Crystal, Space group, System, Method, Result
Hf4MoSe10, -, 2D form, GGA-PBEsol, D(E) averaged from about 0.2 eV below to about 0.2 eV above E_F 0.452 states/eV per atom
Ti2AlN, P63/mmc, -1% biaxial strain in the (10-10) plane, GGA-PBEsol, D(E) averaged from about 0.2 eV below to about 0.2 eV above E_F 0.454 states/eV per atom; strain energy E_s 2.950 meV per atom; mean biaxial stress (tension positive) -3.798 GPa
MnO3Sb, P63/mmc, -, GGA-PBE, D(E) averaged from about 0.2 eV below to about 0.2 eV above E_F 0.107 states/eV per atom; spin polarization P close to the Fermi level 86.81 %; maximum atom-resolved spin moment 3.918 μB
Al2CNTi4, P-3m1, ε_biax = +1.5% in the (0001) plane, GGA-PBEsol, D(E) averaged from about 0.2 eV below to about 0.2 eV above E_F 0.425 states/eV per atom; strain energy E_s 5.547 meV per atom; mean biaxial stress (tension positive) 4.486 GPa